When cubic Al4Ni16Nb3Ta (space group P-43m, #215) is calculated with r²SCAN+rVV10, the density of states within about 0.4 eV of the Fermi level is 0.821 states/eV per atom.
When Nb3In (space group P4/mmm) is calculated with DFT-LDA, the density of states within about 0.2 eV of the Fermi level is 0.656 states/eV per atom.
When the (10-11) surface plane of rhombohedral Sc2C (discandium carbide) (space group R-3m, #166) (t_film = 14.1 Å) is calculated with DFT-LDA, the work function is 3.00 eV.
When Ge2SiN4 (space group R3m) is calculated with B3LYP, the theoretical band gap is 3.69 eV.
When rhombohedral Ge7Sb (space group R3m, #160) is calculated with GGA-PBEsol, the highest zone-centre vibration of the computed cell is 177.0 cm⁻¹.
We ran r2SCAN meta-GGA on neutral antisite C on the S sublattice (CS) in hexagonal SnNb4C2S (space group P-6m2, #187) (32-atom host supercell) and found that its density of states within about 0.4 eV of the Fermi level is 0.430 states/eV per atom.
When substitutional Sn on the vanadium site (Sn(V)) in trigonal Mo2VTiN4 (space group P3m1, #156) (1 out of 4) is calculated with MACE-MPA-0 (machine-learned potential), the substitution energy is 4.81 eV.
When triclinic Cd3ZnHgSTe4 (space group P1, #1) is calculated with GGA-PBEsol, the volume is 30.8 Å³ per atom.
When substitutional P on the Te site (PTe) (site 1 of 4) in rhombohedral GeSc2Te4 (space group R3m, #160) (P doping level: 25%) is calculated with revTPSS, the density of states within about 0.4 eV of the Fermi level is 0.273 states/eV per atom.
We ran DFT-LDA on a neutral Si self-interstitial (Si(i)) in tetragonal Ir4Y2GeSi3 (space group P-4m2, #115) (supercell size: 30 atoms, reference: pure elements) (remark: doubtful: it includes the strain energy of another functional's geometry) and found that its formation energy is 1.48 eV.
We ran SevenNet-l3i5 (machine-learned potential) on the (001) surface plane of orthorhombic In6Ti5Hf (space group Immm, #71) (t_film = 12.6 Å) and found that its surface energy is 1.09 J/m².
When the (10-10) surface plane of trigonal In2Hf4BN (space group P-3m1, #164) (t_film = 5.8 Å) is calculated with HSE06 hybrid DFT, the theoretical band gap is 0.00 eV.
When the (100) surface plane of tetragonal RbCsH2Cl4 (space group I422, #97) (t_film = 14.3 Å) is calculated with r2SCAN meta-GGA, the surface energy is 0.12 J/m².
When a neutral La vacancy in LaScO3 (space group P-6m2) (45-atom cell) is calculated with r2SCAN meta-GGA, the mean outward shift of the defect site's first shell of neighbours is 0.147 Å and the largest shift of a host atom is 0.619 Å.
We ran GAM on hexagonal Ni2La2AsP (space group P-6m2, #187) (remark: doubtful: it includes the strain energy of another functional's geometry) and found that its formation energy is -0.71 eV per atom.
We ran r²SCAN+rVV10 on the (010) surface of CoPS (space group P21/c) (8.0 Å film) and found that its electron affinity is 5.00 eV.